DFT results

orthorhombic ordered Zr0.5Ti0.5Si [Pmn21]; DFT (PBE) (remark: doubtful: it includes the strain energy of another functional's geometry); formation energy: -0.83 eV/atom
rhombohedral AlInO3 [R3c]; PW91; formation energy: -2.26 eV/atom
rhombohedral Cd2HfO6Zr [R3]; DFT (r2SCAN) (remark: doubtful: it includes the strain energy of another functional's geometry); formation energy: -2.80 eV/atom
HgAs2O6 [P-31m]; DFT (PBEsol) (remark: doubtful: it includes the strain energy of another functional's geometry); formation energy: -0.97 eV/atom
monoclinic ordered Ge0.5Si0.5P [Cm], nanosheet, 1 ML; MACE-MPA-0+D3(BJ) (machine-learned potential); formation energy: 0.03 eV/atom
orthorhombic CNTi2 [Pmmn]; SevenNet-0 (machine-learned potential); formation energy: -1.40 eV/atom
orthorhombic MoSi6W2 [C222]; DFT (PBE); formation energy: -0.34 eV/atom
vacancy-ordered double perovskite Br6Cs2Te; SCAN; formation energy: -1.40 eV/atom
HfTi3 [P63/mmc]; DFT (LDA) (remark: doubtful: it includes the strain energy of another functional's geometry); formation energy: 0.05 eV/atom
cubic Ag3Br4Cu [P-43m]; DFT (PBEsol); formation energy: -0.36 eV/atom
Al4SnGeSi2O14 [Cm]; DFT (r2SCAN); formation energy: -2.75 eV/atom
tetragonal AsGa3N2 [I-4m2]; PBE+D3 (remark: doubtful: it includes the strain energy of another functional's geometry); formation energy: -0.22 eV/atom
trigonal ordered Ge0.5Si0.5O2 [P321]; MS2 (remark: doubtful: it includes the strain energy of another functional's geometry); formation energy: -2.11 eV/atom
monoclinic Al4As3F3 [Cm]; DFT (PBE); formation energy: -1.54 eV/atom
cubic ordered Cd0.75Hg0.25Se [P-43m]; WC; formation energy: -0.48 eV/atom
cubic Cd4O3S [P-43m]; DFT (r2SCAN) (remark: doubtful: it includes the strain energy of another functional's geometry); formation energy: -1.03 eV/atom
stibioclaudetite (SbAsO3) [P21/c]; PBE+D3(BJ); formation energy: -1.24 eV/atom
monoclinic Al4AsP2Sb [Cm]; DFT (PBE); formation energy: -0.43 eV/atom
monoclinic BaO6SrTiZr [Pm]; DFT (PBE); formation energy: -3.17 eV/atom
cubic CoRu2Sn [Fm-3m]; DFT (r2SCAN) (remark: doubtful: it includes the strain energy of another functional's geometry); formation energy: 0.10 eV/atom
monoclinic CaCdCl4 [C2/m], nanosheet, 1 ML; PBEsol+D3(BJ) (remark: doubtful: it includes the strain energy of another functional's geometry); formation energy: -1.78 eV/atom
monoclinic GeSiTi [P2/c]; DFT (LDA) (remark: doubtful: it includes the strain energy of another functional's geometry); formation energy: -0.52 eV/atom
orthorhombic Mo2S8VW [Pmm2]; r²SCAN+rVV10 (remark: doubtful: it includes the strain energy of another functional's geometry); formation energy: -1.04 eV/atom
orthorhombic Hf2N5TiVZr [Imm2]; DFT (PBEsol); formation energy: -1.71 eV/atom